D022 VNi3, (100) slab, 7.0 Å film by PBE (remark: doubtful: it includes the strain energy of another functional's geometry) -> surface formation energy 2.69 J/m²
SnGeSi4 (Imm2, #44) by PW91 (remark: doubtful: it includes the strain energy of another functional's geometry) -> heat of formation 0.10 eV atom⁻¹
Hg2ZnCdTe4 (I-42m, #121) by PBEsol (remark: doubtful) -> isotropic shear modulus μ (Hill approximation) 13.39 GPa, polycrystalline Young's modulus (Hill) 36.40 GPa, Poisson's ratio νH in the Hill approximation 0.359, polycrystalline longitudinal sound velocity 2.970 km/s, aggregate shear-wave velocity VS 1.392 km/s, Debye temperature from elastic constants 145.8 K
Ti3IrSi4 (Pm, #6), point defect Ga_Si (site 1 of 4), 25% Ga by r2SCAN (remark: doubtful: the average over energy may be far from the value at the Fermi level itself, and can even change the other way) -> DOS within ~0.4 eV of EF 0.482 states/eV per atom
TaWMo (Fmm2), (100) surface, 4.8 Å film by r2SCAN (remark: doubtful: it includes the strain energy of another functional's geometry) -> surface formation energy 3.70 J/m²
ordered InTe0.5Se0.5 (Pmn21, #31), sheet, 1 layer by LDA -> computed electronic band gap 1.31 eV
Mg7CdZn2S6Se4 (P1, #1) by PET-OMat-S (machine-learned potential) -> heat of formation -1.15 eV atom⁻¹
Al4BSb3As2 (Cm, #8) by LDA (remark: doubtful: it includes the strain energy of another functional's geometry) -> ΔE_mix vs. Imm2 Al4BSb5 and Imm2 Al4BAs5 0.341 meV atom⁻¹
Li2VBiO6 (R3) by PBEsol -> cell length a 5.206 Å, length of lattice vector c 14.05 Å, crystal density 5.584 g/cm^3, average nearest-neighbor distance 1.919 Å, average distance between Li and its 3 nearest neighbours 2.039 Å
h-magnesia (P63/mmc, #194), (11-20) slab, 7.0 Å film by PBE -> E_vac − E_CBM 2.33 eV [measured: MgO (Fm-3m): electron affinity = 1 eV]
MgCdZn4O6 (P2/m, #10), point defect Mg_Zn× (site 2 of 2), 24-atom cell, from the pure elements by PBE (remark: doubtful: it includes the strain energy of another functional's geometry) -> ΔEf -2.64 eV
In3Ga3PAs5 (Pmm2, #25) by r2SCAN -> cell length a 4.129 Å, b-axis lattice constant 12.38 Å, length of lattice vector c 5.874 Å
ordered Si0.25Ge0.75 (P-4m2, #115) by PBEsol -> cell length a 3.963 Å, length of lattice vector c 5.604 Å
HfNiGeSi (P21/m), (010) surface, 5.5 Å film by PBE -> WF 4.37 eV
Nb2CN (P3m1, #156), (11-20) slab, 6.5 Å film by PW91 -> WF 3.79 eV
arsenic selenide (R-3m, #166), sheet, 1 layer by PBE+D3(BJ) -> ionization energy 5.28 eV
K3Au3Sb2 (R-3m, #166), point defect Va_K× (14-fold site), 32-atom cell, from the pure elements by PBE+D3(BJ) (remark: doubtful: it includes the strain energy of another functional's geometry) -> ΔEf 2.05 eV
TaNbP2 (Pc), (010) surface, 9.4 Å film by PBEsol -> average nearest-neighbor distance 2.460 Å, geometric slab thickness excluding atomic radii 8.402 Å, shortest interatomic distance d_min 2.362 Å
Ti2SiGeO8 (Immm, #71) by LAK -> computed largest Eg near the Fermi energy 1.875 eV, computed electronic gap between occupied and empty levels 1.875 eV
MnP-type PdSn, (010) slab, 8.0 Å film by LDA -> DOS within ~0.2 eV of EF 0.445 states/eV per atom
TiVSi4 (P2/c), (010) surface, 16.9 Å film by PBE -> computed electronic band gap 0.00 eV
WGeSi (I4mm, #107), (110) slab, 9.3 Å film by RPBE (remark: doubtful: it includes the strain energy of another functional's geometry) -> surface formation energy 1.81 J/m²
Ta3Nb2VC3 (P3m1, #156), point defect Sc_Nb (site 1 of 2), 1 in 8 by PBEsol -> substitution energy E_sub 0.58 eV
In2Ga3As5 (C2), (100) surface, 18.5 Å film by PBEsol -> ionization energy 4.78 eV
HfNiSi (F-43m), (110) surface, 6.1 Å film by PBEsol -> surface formation energy 2.55 J/m²
TiCoSi (Pnma, #62), (100) slab, 9.1 Å film by r2SCAN -> WF 4.92 eV
ZrMo2N3 (Cmc21, #36) by r2SCAN -> volume per atom 10.8 Å^3/atom
platinum digermanide (Pnnm, #58) by PBEsol+SOC -> computed electronic band gap 0.00 eV [measured: band gap = 0 eV (metallic, no gap)]
AgCuAs2Te2 (Pmn21, #31), (100) slab, 4.4 Å film by PET-OMat-S (machine-learned potential) -> surface formation energy 0.23 J/m²
Mg3Sn (Pm-3m, #221), point defect Mg_Sn×, 32-atom cell by r2SCAN -> average displacement of first-nearest-neighbor atoms away from the defect site 0.015 Å, largest atomic shift in the host crystal 0.019 Å
sodium tetrathiostannate (P-421c, #114), (001) slab, 14.0 Å film by PBE -> average nearest-neighbor distance 2.596 Å, geometric slab thickness excluding atomic radii 13.04 Å, shortest interatomic distance d_min 2.404 Å
magnesium tin nitride (P3m1, #156), point defect Va_N× (next to 1 Mg and 3 Sn), under -2% of biaxial strain in the (0001) plane, 36-atom cell, from the pure elements by MACE-MPA-0 (machine-learned potential) -> ΔEf 1.32 eV